Computed values

Sn3Ge4C (P3m1), +2% uniaxial strain along [0001], other dimensions held
functional: DFT-PBEsol
remark: doubtful
near-Fermi-level density of states (DOS, window half-width ≈ 0.2 eV): 0.162 states/eV per atom